Task: estimate the rev-vdW-DF2 result for the reaction Ir(C2H4)2(Cp)* → Ir(cyclo[CCHCHCHCH])(C2H4)2* + H* on Ir(211) precovered with 1.6 (Cp) per nm² (slab cell with a surface area of 1.82 nm²) (remark: this method missed its lab check on clean surfaces' barriers; an adsorbate's ring lies on the surface, and has nearly left its metal).
Answer: reaction barrier measured from the adsorbed reactant 0.45 eV

Q: What does ωB97M-V//ωB97X-D3(BJ) give for the gas-phase dissociation Co(acac)(CO)⁺ → Co(acac)⁺ + CO (acac: acetylacetonato) (remark: not checked against measurements)?
A: The ΔE of dissociation at 0 K is 1.25 eV.

Task: estimate the LAK with a full core hole on r²SCAN geometries result for an O atom (neighbours Ga at 1.89 Å (which has 4 O), Zn at 2.05 Å (5 O), Ga at 2.08 Å (5 O), In at 2.14 Å (5 O)) in amorphous phase of In-Ga-Zn-O with 3:2:1 cation stoichiometry (pristine, quenched model 5, 1 eV broadening, energies calibrated against the measured ZnO peak) (remark: not checked against measurements; a learned potential made the glass).
Answer: O K-edge absorption cross section at the 1st of 2 peaks 1.02 Mb and X-ray absorption cross-section σ at the 2nd of 2 O K-edge peaks 1.09 Mb

Q: What does ωB97M-V/SMD//B3LYP-D4 with 12 explicit outer waters give for WO2(C2H4O2)(OH)(H2O)⁻ (aq) (octahedral, singlet, ligand bound by 2 alcohol O; ligand, in any protonation state: ethylene glycol)?
A: The sum of IAO charges on the outer-shell water molecules is -0.28 e.

Task: estimate the r²SCAN with a full core hole result for an O atom (neighbours Zn at 1.95 Å (which has 4 O), Zn at 2.03 Å (5 O), Zn at 2.11 Å (4 O), In at 2.19 Å (5 O); 1.75 Å from the defect) at an O vacancy (charge +2; the missing O was bonded to 1 In and 2 Zn; nearest metals Zn at 2.2 Å, In at 2.2 Å, Zn at 2.2 Å, Zn at 2.5 Å and Zn at 2.8 Å) in In-Zn-O in the amorphous phase (In:Zn at. ratio 1:3) (1 eV smearing, energy calibration from the experimental ZnO peak position) (remark: not checked against measurements; a learned potential made the glass).
Answer: O K-edge absorption cross section at the 1st of 3 peaks 1.03 Mb, X-ray absorption cross-section σ at the 2nd of 3 O K-edge peaks 0.82 Mb and σ_abs at the 3rd of 3 O K-edge peaks 0.55 Mb

Q: What does r²SCAN+rVV10 give for the band of the rock of CH3 bonded to Si (the lower in wavenumber of 2 such; 3 modes per cell) at the reacting site after the step O-H* + SiMe3(NC4H8) → O-SiMe2(NC4H8)* + CH4 on alpha-cristobalite SiO2 (101) surface carrying 4.9 × 10¹⁴ single silanols/cm² (1.6 nm² per periodic cell) (remark: the product may have lower forms; less sure, as it couples to atoms that were held)?
A: The fraction of the band's vibrational character from the assigned motion is 45 %.

Q: What does r²SCAN+rVV10 give for cluster of 4 Zn atoms on Mo(110) (most favorable lying-down configuration)?
A: The minimum Zn-Zn interatomic distance in the cluster is 2.62 Å, the shortest distance to a surface Mo atom is 2.56 Å, the cluster net charge from Bader analysis is -0.48 e, the cluster-projected net spin moment, Hirshfeld scheme is 0.0 μ_B and the cluster/support interaction energy with the isolated cluster kept at its adsorbed geometry (positive for attraction) is 7.87 eV.

Q: What does DFT (r2SCAN) give for an O atom (bonded to 1 In and 2 Ga at 1.88 to 2.21 Å) in amorphous phase of In-Ga-Zn-O with 2:3:1 cation stoichiometry (defect-free quenched configuration #3) (remark: such values missed their lab check; a learned potential made the glass)?
A: The ¹⁷O QCC (C_Q) is 3.81 MHz and the electric field gradient asymmetry parameter is 0.50.

Q: What does DFT (r2SCAN) give for V-doped 3C-SiC (F-43m) with 3.12% of the C sites substituted (1.5×10²¹ cm⁻³) (ordered neutral dopants, r2SCAN lattice parameters of the pristine host, site symmetry 3m, spin-orbit coupling neglected) (remark: not checked against measurements; its carriers are neither clearly free nor bound; the valence band edge is ill-defined)?
A: The band center of the majority-spin V d impurity band in the conduction band relative to E_VBM is 3.93 eV, the bottom of the majority-spin V d level in the conduction band, above the valence band edge is 3.24 eV, the E_top(majority-spin V d, CB) − E_VBM is 4.45 eV, the majority-spin CB V d level occupation is 0.0 % and the PDOS weight on V of the majority-spin V-d conduction-band level is 32 %.

Q: What does DFT (r2SCAN) give for an interstitial hydrogen atom in ZnSe (zinc selenide) (charge -1, C2v symmetry, local vibrational mode: the highest of 3, an asymmetric Zn-H-Zn stretch) (remark: the structure may be metastable in r2SCAN)?
A: The fractional contribution of the defect's hydrogen atom to the kinetic energy of the mode is 0.99 and the angular deviation from ⟨110⟩ of the motion of the hydrogen atom in the defect is 1 degrees.

Q: What does RPBE give for NiGe (nickel germanide) in Pnma, no. 62 (MnP-type, b < a < c, uniaxial tension along [001], all other stress components relaxed) (remark: the same calculation in r2SCAN missed its lab check)?
A: The ideal tensile strength (first maximum of the true stress) is 6.59 GPa.

Task: estimate the optB88-vdW//rev-vdW-DF2 result for the reaction AlH(iPr-amd)* → Al(iPr-amd)* + H* on Al-terminated Ni2Al3(10-11) (iPr-amd: N,N'-diisopropylacetamidinate) (remark: this method puts whole depositions too far uphill).
Answer: energy of reaction with all species adsorbed separately 0.34 eV

Task: estimate the RPBE//rev-vdW-DF2 result for the decomposition of *HCOOH to *HCO and *OH on CH2CHCH2-modified Ru(0001) (CH2CHCH2 coverage 2.9 nm⁻²) (slab cell with a surface area of 1.02 nm²).
Answer: reaction barrier measured from the adsorbed reactant 0.44 eV and transition-state energy relative to that on the clean surface, both referenced to the gas phase 0.10 eV

Q: What does DFT (PBEsol) give for monoclinic P21/c ZrO2 co-doped with Sr (6.25%) and Nb (12.5%) on the cation sublattice (0 GPa, Zr26Nb4Sr2O64 quasirandom supercell, single configuration) (remark: not checked against measurements)?
A: The energy relative to the polar orthorhombic Pca2_1 phase is -59.8 meV per formula unit.

Task: estimate the hybrid DFT (HSE06) result for Ca on Hf's site next to W on Hf's site in monoclinic HfO2 in P21/c (charge -1, spin 1/2, about C1 symmetry, nucleus: O with 1 W at 1.90 Å, 1 Hf at 2.07 Å and 1 Ca at 2.38 Å, 1.9 Å from the atom with the most spin).
Answer: a_iso(¹⁷O) 0.56 MHz, anisotropic part b of the ¹⁷O hyperfine interaction (A∥ = a_iso + 2b) -9.60 MHz, integrated spin magnetization in the atom's Voronoi volume 0.057 electrons and l = 1 component of the spin population in the atom's PAW sphere 0.027 electrons

Q: What does RPBE give for a single Al adatom at an Cu-substituted A-type step of Al(111), with every second edge atom replaced by Cu (remark: the same calculation in r2SCAN+rVV10 missed its lab check on barriers; the added element's arrangement is assumed)?
A: The terrace migration energy for hopping, upper terrace is 0.058 eV, the hop barrier for an adatom attached at the step's foot, moving along the step is 0.438 eV, the activation energy for hopping down over the step edge, starting at the upper edge is 0.004 eV, the ES barrier for descent by hopping, E_saddle(step) − E_saddle(terrace) is -0.007 eV, the energy barrier for an adatom at the upper step edge to descend by exchange with a step-edge atom is 0.004 eV and the ES barrier for descent by exchange, E_saddle(step) − E_saddle(terrace) is -0.007 eV.

Task: estimate the r²SCAN+rVV10 result for the reaction B-O + H2S → B-SH + H-O of one molecule with one B-O bond in borophosphosilicate glass with three B and two P to 14 Si (modelled as Si28B6P4O75) (at one 1.36 Å bond picked for a low product, with the attacked B bonded to 3 O, and the leaving O to 1 B and 1 Si at an angle of 149° to the bond, with the molecule beside it, before it reacts) (remark: the glass is a bond-switching model).
Answer: attacked-B Bader charge 2.44 e, net Bader charge on the departing O -1.63 e, Bader charge on the S atom of the molecule 0.07 e and Bader charge on the transferred H atom 0.02 e

Q: What does rev-vdW-DF2//r²SCAN+rVV10 give for the ligand transfer O* + WOF4 → O-WOF3* + F*, which hands F to a top Zn atom (originally bonded to 3 O) on ZnO(10-10) (wurtzite, P6_3mc, bare surface) (1.34 nm² slab cell) (remark: not checked against measurements)?
A: The adsorption energy before reaction (negative if bound) is -2.11 eV, the reaction energy from the separated reactants to the product is -1.67 eV and the product energy relative to the isolated reactants, at the most favourable site found is -1.79 eV.

Q: What does hybrid DFT (HSE06) give for Mg on Al's site next to a vacancy of Al in wurtzite AlN in P63mc (charge -1, spin 3/2, about Cs symmetry, nucleus: N with 3 Al at 1.84 Å, 3.23 Å from the atom with the most spin)?
A: The ¹⁴N Fermi contact hyperfine constant is 9.40 MHz, the dipolar hyperfine coupling T of ¹⁴N (A∥ = A_iso + 2T) is 5.47 MHz, the e²Qq/h (¹⁴N) is 2.02 MHz, the asymmetry parameter η is 0.00, the integrated spin magnetization in the atom's Voronoi volume is 0.348 electrons and the PAW-sphere s spin population of the atom is 0.014 electrons.

Q: What does DFT (r2SCAN) give for a substitutional silicon impurity at the gallium site neighboring an indium-site vacancy in CuAu-I ordered InGaAs2 (In and Ga in alternate (001) planes (the real alloy is mostly random), charge 0, C1 symmetry, local vibrational mode: the 2nd highest of 3)?
A: The fractional contribution of the defect's silicon atom to the kinetic energy of the mode is 0.82, the mode kinetic energy fraction on As at 2.42 Å from the defect Si atom (higher value of 2 such neighbors) is 0.09, the fraction of the mode's kinetic energy on an As atom 2.42 Å from the defect's Si (smaller fraction of 2 such atoms) is 0.05 and the angle of the mode eigenvector to the crystallographic c axis at the defect's silicon atom is 38 degrees.

Q: What does RPBE give for diffusion of the W_Ta-V_Ta complex in rocksalt tantalum carbide (path: the lowest for long-range travel) (remark: a rival form or path lies close; not checked against measurements)?
A: The migration volume (positive if pressure raises the barrier) is 8.5 Å^3, the rate of change of the diffusion barrier with equibiaxial tensile strain in the (001) plane, lowest value over orientations is -441 meV/%, the maximum ∂E_m/∂ε_biax over orientations, (001) plane, tensile strain positive is -185 meV/%, the min. dE_m/dε over orientations (uniaxial stress ∥ [100], tensile ε > 0) is -187 meV/% and the maximum strain derivative of the migration barrier over orientations, uniaxial stress along [100] (tensile strain positive) is 30 meV/%.

Q: What does LAK on r²SCAN geometries give for a Ga atom (bonded to 4 O; 2.61 Å from the defect) at interstitial H (charge -1; as H on metal; nearest metals Ga at 1.8 Å, In at 2.1 Å, Ga at 2.5 Å, Zn at 2.6 Å and Ga at 2.6 Å) in amorphous In-Ga-Zn oxide (In:Ga:Zn = 1:3:2) (remark: such values missed their lab check; a learned potential made the glass; usually not the lowest form at this charge; the sign means little, as η is near 1)?
A: The C_Q (e²qQ/h) of ⁷¹Ga is 12.5 MHz.

Task: estimate the r²SCAN + Kubo-Greenwood on PBEsol geometries result for randomly placed F atoms on Rh sites in Rh in Fm-3m (2.9 per 100 lattice sites, atoms at rest, averaged over directions) (remark: many defects may have changed form on relaxing).
Answer: residual electrical resistivity 10.7 uOhm cm and residual resistivity per unit defect concentration 3.7 μΩ cm per % of sites

Task: estimate the DFT-LDA result for polar orthorhombic (Pca21) Hf0.5Zr0.5O2 with Er on 6.25% of the cation sites and compensating vacancies on 1.56% of the O sites ((001) film at 0% biaxial strain, one quasi-random Hf15Zr15Er2O63 cell, uniform polarization reversal with oxygen crossing the cation planes, through Pbcm) (remark: not checked against measurements).
Answer: switching barrier E_b 150.3 meV per formula unit, ΔE between final and initial polarization states, E_final − E_initial, with dopants kept on their original sites 2.8 meV per formula unit and P_s = ΔP/2 along the c axis 66.4 μC/cm²

Q: What does DFT (r2SCAN) give for B on Si's site near the interface of pseudomorphic Si0.75Ge0.25 on Si(001) (depth in Si = 0.7 Å, relative to interface 1) (remark: one site in one model; shallow levels aren't counted)?
A: The stable charge from the valence band maximum to the conduction band minimum of Si0.75Ge0.25 is -1 e.

Q: What does DFT (r2SCAN) give for Zn2SnO4 (P4122) with substitutional H_O on 1.56% of O sites, 7.7×10²⁰ /cm³ (neutral charge state, periodic dopant images, 3 Zn and 1 Sn nearest neighbours, cell held at the pristine r2SCAN lattice, site symmetry 1, SOC neglected) (remark: the same calculation in HSE06 missed its lab check)?
A: The calculated shift in bandgap energy from the undoped to the doped crystal (host-like band edges) is 0.130 eV.

Q: What does ωB97X-D3(BJ) give for the exchange reaction SiH2I2(g) + Al(CH3)2Cl(g) → SiHClI2(g) + AlH(CH3)2(g)?
A: The newly formed Si–Cl bond distance in product 1 is 2.03 Å, the Mayer bond order of the new Si-Cl bond in the first product is 1.21, the Hirshfeld partial charge on the Si atom of the first product is 0.25 e, the new Al–H bond length in the second product is 1.59 Å, the MBO of the newly formed Al–H bond in product 2 is 0.94 and the Hirshfeld charge on Al in the second product is 0.55 e.

Q: What does hybrid DFT (HSE06) give for a substitutional carbon impurity at the oxygen site in hexagonal lanthanum oxide (μ_tot(q = +3) = 1 μB, μ_tot(q = +2) = 2 μB, q = +2 in a metastable atomic configuration) (remark: one charge is never the lowest (negative U); a lower electronic state was found; the carrier changes its orbital on the way; from an extrapolated curve; such barriers missed their lab check, and real ones can be far lower)?
A: The classical barrier for electron capture at charge state +3 (configuration-coordinate diagram) is 0.00 eV.

Q: What does HISS + one-dimensional multiphonon theory with HSE06 coupling give for a substitutional chromium impurity at the zinc site in zincblende zinc sulfide in F-43m, no. 216 (N↑ − N↓ equivalent to 4 μB at q = 0 and 5 μB at q = -1) (remark: other routes probably dominate; such values missed their lab check badly, and real capture can be far faster)?
A: The direct nonradiative multiphonon electron capture cross section at T = 300 K, initial charge state 0 is 4.6e-21 cm².

Task: estimate the DFT (r2SCAN) result for anatase TiO2 (I41/amd) with Sn/(Sn+Ti) = 3.12% (9.1×10²⁰ cm⁻³) (neutral dopants arranged periodically, fixed undoped r2SCAN cell, without spin-orbit interaction) (remark: the same calculation in HSE06 missed its lab check).
Answer: calculated shift in bandgap energy from the undoped to the doped crystal (host-like band edges) 0.052 eV

Q: What does DFT (r2SCAN) give for a substrate-free layer, 1.42 nm thick, parallel to the (100) plane of Mo3Al in Pm-3n, no. 223 (11 atomic layers thick, two Al/Mo-terminated surfaces, T = 300 K, current parallel to the more resistive in-plane <100> axis, atomic-sphere projection)?
A: The fraction of the ballistic conductance carried by layer 7 from the top (Al/Mo) is 8.9 %, the G_layer/G_total (ballistic, layer 8 from the top, Mo) is 4.9 %, the fraction of the ballistic conductance carried by layer 9 from the top (Al/Mo) is 8.1 %, the G_layer/G_total (ballistic, layer 10 from the top, Mo) is 5.9 % and the fraction of the ballistic conductance carried by layer 11 from the top (Al/Mo) is 18.3 %.

Q: What does optB86b-vdW give for a bilayer of HfSSe (Se-Hf-S from the bottom) on SnS2 in AbC CaB stacking (sites lettered from the bottom, anions in capitals, strained to a common lattice) (remark: not checked against measurements; sensitive to the choice of valence shells)?
A: The ΔE_stack vs. AbC AbC is 84.84 meV per unit cell and the d_int (distance between the layers' facing atomic planes) is 3.651 Å.